Q: What does r²SCAN give for an Ag–F defect pair (Ag_Zn–F_O) in wurtzite zinc monoxide (P63mc) (charge 0) (remark: such values missed their lab check, which had only other elements)?
A: The initial-state contribution to the Zn 2p XPS binding-energy shift from the pristine crystal, averaged over 2 atoms 2.6 Å from the defect centre is 0.46 eV, the initial-state Zn 2p core-level binding energy shift relative to the pristine crystal for an atom 2.7 Å from the defect center is 0.46 eV, the initial-state contribution to the Zn 2p XPS binding-energy shift from the pristine crystal, averaged over 2 atoms 3.9 Å from the defect centre is -0.12 eV and the initial-state contribution to the Zn 2p XPS binding-energy shift from the pristine crystal, averaged over 2 atoms 4.2 Å from the defect centre is -0.15 eV.

Task: estimate the r²SCAN result for an In–vacancy defect pair (In_Zn–V_Se) in zinc-blende ZnSe (F-43m) (charge +1) (remark: such values missed their lab check, which had only other elements).
Answer: initial-state contribution to the Zn 2p XPS binding-energy shift from the pristine crystal, averaged over 2 atoms 3.1 Å from the defect centre 0.77 eV, initial-state Zn 2p core-level binding energy shift relative to the pristine crystal for an atom 3.2 Å from the defect center 0.79 eV, initial-state contribution to the Se 3d XPS binding-energy shift from the pristine crystal, averaged over 3 atoms 3.3 Å from the defect centre 0.14 eV, initial-state contribution to the Se 3d XPS binding-energy shift from the pristine crystal, averaged over 6 atoms 4.1 Å from the defect centre 0.44 eV and initial-state contribution to the Se 3d XPS binding-energy shift from the pristine crystal, averaged over 3 atoms 4.6 Å from the defect centre 0.49 eV